Simulation summary

When neutral hydrogen in an interstitial position in Mg2Ru2P (magnesium ruthenium phosphide) in C2/m (30-atom cell) is calculated with r2SCAN meta-GGA, the largest displacement magnitude among host-lattice atoms is 0.117 Å. When the neutral selenium self-interstitial in ScZrPSe in R3m (52-atom cell) is calculated with r2SCAN meta-GGA, the largest displacement magnitude among host-lattice atoms is 0.571 Å.